Computed values

At the DD-PBE0 on HSE06 geometries level, a Tc-for-Al substitution in wurtzite AlN [P6₃mc] (charge -2, spin 2, about Cs symmetry, nucleus: Al with 4 N at 1.87 to 1.90 Å, 5.09 Å from the atom with the most spin, mean of 2 alike) (remark: the sign means little, as η is near 1) shows a quadrupole coupling constant CQ(²⁷Al) of -2.12 MHz.